First-principles data

- Li$_2$CoInO$_4$ [C2/m], pair: In Li: a learned potential cost of the cheapest exchange of two atoms by a learned potential, in cells that it relaxed and DFT didn't 0.81 eV, height of the lowest other order in the smallest cells, or in any if it lies clearly below the crystal, by a learned potential, in cells that it relaxed and DFT didn't 9 meV per atom
- YScPt$_2$ [Pmn2$_1$], pair: Sc Y: a learned potential cost of the cheapest exchange of two atoms by a learned potential, in cells that it relaxed and DFT didn't 0.26 eV, height of the lowest other order in the smallest cells, or in any if it lies clearly below the crystal, by a learned potential, in cells that it relaxed and DFT didn't 14 meV per atom
- Pd$_2$GaSn [P2$_1$/m], pair: Ga Sn: a learned potential cost of the cheapest exchange of two atoms by a learned potential, in cells that it relaxed and DFT didn't 0.01 eV, height of the lowest other order in the smallest cells, or in any if it lies clearly below the crystal, by a learned potential, in cells that it relaxed and DFT didn't -28 meV per atom
- L21 Fe$_2$VAl, pair: Al V: a learned potential cost of the cheapest exchange of two atoms by a learned potential, in cells that it relaxed and DFT didn't 0.81 eV, height of the lowest other order in the smallest cells, or in any if it lies clearly below the crystal, by a learned potential, in cells that it relaxed and DFT didn't 30 meV per atom